## Ge(100)-(2×1), with one OH and one H on each dimer, and every OH on the same side of the row, Cl atom (in Cl3Si; bonded to Si; one of 3 alike) of the adsorbed product of the step O-H* + SiCl4 → O-SiCl3* + HCl, coverage 0.78 per nm²
r2SCAN+rVV10 results
remark: the product may have lower forms
bond length Cl-Si: 2.05 Å
height above the adsorbate-free surface's top heavy atom: 0.6 Å